optB88-vdW//rev-vdW-DF2 run on CCCC* dissociation into CCC* and C* on the Al-terminated RuAl(100) surface (remark: not checked against measurements) finished: ΔrE for separately adsorbed species = 1.01 eV
CCSD(T)//ωB97X-D3(BJ) run on gas-phase DEA reaction HfCl3Br + e⁻ → HfCl3⁻ + Br (remark: not checked against measurements) finished: thermodynamic threshold (T = 0 K) = 3.06 eV